Simulation summary

Task: estimate the HSE06 hybrid DFT result for glassy As₂₈S₇₂ (remark: a learned potential made the glass).
Answer: theoretical E_gap (excl. tail states) 2.829 eV

Task: estimate the r2SCAN+D3 result for glassy As₃₈Ge₂₀S₃₆.₁Se₅.₉ (remark: a learned potential made the glass).
Answer: theoretical E_gap (excl. tail states) 1.631 eV

Task: estimate the r2SCAN+D3 result for glassy Si₁₈Ge₁₄Se₆₈ (remark: a learned potential made the glass).
Answer: theoretical E_gap (excl. tail states) 1.892 eV

Task: estimate the r2SCAN+D3 result for glassy Si₁₂Sb₁₀As₇Te₇₁ (remark: a learned potential made the glass).
Answer: theoretical E_gap (excl. tail states) 1.018 eV

Task: estimate the HSE06 hybrid DFT result for glassy Ge₂₉As₂₄Se₃₄.₈S₁₂.₂ (remark: a learned potential made the glass).
Answer: theoretical E_gap (excl. tail states) 1.970 eV

Task: estimate the HSE06 hybrid DFT result for glassy As₂₀Ge₁₀Se₅₇.₄S₁₂.₆ (remark: a learned potential made the glass).
Answer: theoretical E_gap (excl. tail states) 2.324 eV

Q: What does r2SCAN+D3 give for amorphous Ge28Si10Ga5Te29.1S27.9 (remark: a learned potential made the glass)?
A: The theoretical E_gap (excl. tail states) is 1.491 eV.

Task: estimate the HSE06 hybrid DFT result for glassy Ge₂₆As₂₂Te₃₃.₈Se₁₈.₂ (remark: a learned potential made the glass).
Answer: theoretical E_gap (excl. tail states) 1.474 eV

Task: estimate the r2SCAN+D3 result for glassy Ge₄₀Si₂₀Se₃₁.₂S₈.₈ (remark: a learned potential made the glass).
Answer: theoretical E_gap (excl. tail states) 1.396 eV

Q: What does r2SCAN+D3 give for glassy Ge₂₈As₁₈Si₁₁Se₄₃ (remark: a learned potential made the glass)?
A: The theoretical E_gap (excl. tail states) is 1.502 eV.

Task: estimate the HSE06 hybrid DFT result for glassy Ge₃₂As₁₀Te₅₈ (remark: a learned potential made the glass).
Answer: theoretical E_gap (excl. tail states) 1.272 eV

Q: What does HSE06 hybrid DFT give for amorphous Si19Ge6Te40.5Se34.5 (remark: a learned potential made the glass)?
A: The theoretical E_gap (excl. tail states) is 1.861 eV.

Task: estimate the HSE06 hybrid DFT result for glassy As₃₃Si₁₆Ge₅Te₄₆ (remark: a learned potential made the glass).
Answer: theoretical E_gap (excl. tail states) 1.514 eV

Task: estimate the r2SCAN+D3 result for glassy Sb₁₉Ge₁₈Se₅₃.₅Te₉.₄ (remark: a learned potential made the glass).
Answer: theoretical E_gap (excl. tail states) 1.581 eV

Q: What does HSE06 hybrid DFT give for glassy Si₁₇Se₆₈.₁Te₁₄.₉ (remark: a learned potential made the glass)?
A: The theoretical E_gap (excl. tail states) is 2.159 eV.

Q: What does HSE06 hybrid DFT give for glassy As₂₈Sb₁₁Ge₆Se₄₃.₅Te₁₁.₆ (remark: a learned potential made the glass)?
A: The theoretical E_gap (excl. tail states) is 1.901 eV.